At the DFT (r2SCAN) level, Mg3ZnO4 (space group Pmn21) shows a magnetic moment per atom of 0.0 μB per atom.
At the rev-vdW-DF2 level, SnGeI4 (space group P21/m) shows a magnetic moment per atom of 0.0 μB per atom.
According to DFT (PBEsol), Zr6ReBi2 (space group P-62m) has a magnetic moment per atom of 0.0 μB per atom.
According to DFT (r2SCAN), NaVWO6 (space group Cc) has a magnetic moment per atom of 0.0 μB per atom.
According to DFT (r2SCAN), ScHfOsIr (space group F-43m) has a magnetic moment per atom of 0.0 μB per atom.
At the r2SCAN+rVV10 level, Cs2GeP2 (space group Ibam) shows a magnetic moment per atom of 0.0 μB per atom.
At the r2SCAN+rVV10 level, Ba2BiBrCl6 (space group Immm) shows a magnetic moment per atom of 0.0 μB per atom.
According to DFT (r2SCAN), thallium thiocyanate (TlSCN) (space group R3m) has a magnetic moment per atom of 0.0 μB per atom.
At the r2SCAN+rVV10 level, K4TeSe2 (space group R-3m) shows a magnetic moment per atom of 0.0 μB per atom.
At the r2SCAN+rVV10 level, AgPbSeF (space group P4/nmm) shows a magnetic moment per atom of 0.0 μB per atom.
At the DFT (r2SCAN) level, Sr(IO3)2 (space group P21) shows a magnetic moment per atom of 0.0 μB per atom.
According to DFT (r2SCAN), Li8TeO6 (space group R-3) has a magnetic moment per atom of 0.0 μB per atom.
At the r2SCAN+U level, zinc chromite (ZnCr2O4) (space group Fd-3m) shows a magnetic moment per atom of 0.0 μB per atom.
According to DFT (r2SCAN), KVF6 (space group R-3) has a magnetic moment per atom of 0.0 μB per atom.
According to DFT (r2SCAN), Sc2Ir5GaSi2 (space group P4/mbm) has a magnetic moment per atom of 0.0 μB per atom.
At the DFT (r2SCAN) level, bismuth antimonate (BiSbO4) (space group P2/c) shows a magnetic moment per atom of 0.0 μB per atom.